Calculated properties

With r2SCAN, we obtain for B on Si's site at the Si core of the Frank partial of vacancy type in SiC [P63mc] (4H polytype, Burgers vector 1/4[0001], line along ⟨11-20⟩, fault plane (0001), lowest core structure found, one defect per 12.3 Å of line) a distance from B to its nearest atom (at the core, charge +1) of 1.59 Å, a Löwdin charge of B (at the core, charge +1) of 0.19 e, a distance of its best site from the core's centre (charge +1) of 4.1 Å and an excess Voronoi volume of its best site in the clean core (charge +1) of 13.7 %.